With HISS, we obtain for an O vacancy near the interface of SiO2 on the polar faces of 4H-SiC (3.8 Å into the amorphous SiO2 from interface 2, the C face, (000-1), of 4H-SiC against SiO2, at a site bonded to 2 Si) (remark: one site in one model; shallow levels aren't counted) a favoured charge state with the Fermi energy at the 4H-SiC VBM of 2 e and a q at E_F = E_CBM (4H-SiC) of 0.00 e.